First-principles data

compound  space group  system  method  ⟨d_NN⟩ [Å]  extent of the slab's atomic coordinates along the surface normal [Å]  shortest interatomic distance [Å]
rhombohedral InSbO3  No. 160  (11-20) slab, 11.9 Å film  PBEsol  2.022  11.05  1.946